r2SCAN gives WSi2 in I4/mmm (C11b structure, under a constant hydrostatic pressure of 8 GPa, in tension along [001], other stresses relaxed, stress and strain counted from the hydrostatic state) (remark: past the first instability in r2SCAN) a lateral strain in the [100] direction at 10% elongation of -1.8 %, a lateral strain in the [100] direction at 12.5% elongation of -2.2 %, a lateral strain in the [100] direction at 15% elongation of -2.6 %, a lateral strain in the [100] direction at 17.5% elongation of -3.0 %, a lateral strain in the [100] direction at 20% elongation of -3.4 % and a lateral strain in the [100] direction at 22.5% elongation of -3.8 %.